DFT results

Q: What does HSE06 give for CdSnBr₆ (R-3)?
A: The calculated E_g^dir is 1.96 eV and the calculated band-gap energy (incl. SOC) is 1.84 eV.